Simulation summary

formula, case, theory, remark, minimum energy thermochemically required for the reaction at 0 K [eV]
gas-phase dissociative ionization e⁻ + InH3(NCMe) → InH3⁺ (as loosely held pieces) + MeCN + 2 e⁻, NCMe: acetonitrile, ωB97M-V//ωB97X-D3(BJ), not checked against measurements, 10.18